crystal; space group; case; method; remark; result
Sc-Al compound ScAl; Pm-3m; one Ar atom captured by the Al monovacancy, 8 Sc and 1 Al around the argon atom; r²SCAN; -; "ħω_min of the three Ar normal modes (frozen host) 16 meV; second-lowest of the three local vibrational mode energies of Ar (host atoms fixed) 21 meV; ħω_max of the three Ar modes (fixed host) 21 meV"
3C-silicon carbide; F-43m; Si-site Zn, total magnetization (μB): 1 for q = -1, 0 for q = -2; HSE; such values missed their lab check; "free-to-bound emission linewidth at 0 K (electron capture in charge state -1) 0.39 eV; PL FWHM (0 K, hole capture, initial charge -2) 0.34 eV"